crystal  symmetry  method  result  expt.
LiYCu4Te4  P2/m  HSE06 hybrid DFT  calculated band gap Eg 1.0 eV  -
rock-salt zirconium nitride  Fm-3m  PBEsol, quasi-harmonic to first order  αL (directional mean, 300 K, PBEsol) 6.4 ×10⁻⁶ K⁻¹; mean linear CTE (300–1000 K, PBEsol) 7.6 ×10⁻⁶ K⁻¹; average Grüneisen parameter at room temperature (PBEsol) 1.80; PBEsol thermal pressure coefficient at room temperature 5.03 MPa/K  linear thermal expansion coefficient 7.5 10⁻⁶/K (approximate)
Cr5B3  I4/mcm  r2SCAN, from the optical spectrum  plasma frequency ωp of the free electrons 4.58 eV  -
CaEr2Hg6  R-3m  r2SCAN meta-GGA  crystallographic density Dx 12.29 g/cm³; energy relative to the most stable decomposition products 19 meV atom⁻¹; total DOS at the Fermi energy 0.44 per eV per atom  -
LuRa2SbO6  Fm-3m  r2SCAN meta-GGA  conduction-band density of states effective mass 0.33 m0; lightest principal electron mass 0.34 m0; effective electron mass mn* in the direction of largest mass 0.34 m0; interband spacing to the next-higher band at the electron band edge 1.93 eV; hole density-of-states effective mass 12.87 m0; effective hole mass mh* along the direction of smallest mass 2.89 m0  -
Al2Pd2Sr  I4/mmm  r2SCAN meta-GGA  fraction of incident solar radiation absorbed by a flat surface 25 %; localised surface plasmon Q factor (−ε1/ε2) for 633 nm light 1.78; reflectivity at 633 nm 78 %; luminous transmittance in daylight (10 nm film) 50 %; difference in reflectivity between polarization directions at a wavelength of 633 nm 0 points; ratio of the second-largest to the largest principal plasma energy 1  -
potassium aurate (KAuO2)  Cmcm  HSE06 hybrid DFT  static k value 6  -
HfPbSe3  Cmcm  r2SCAN meta-GGA  calculated band gap Eg 1.3 eV  -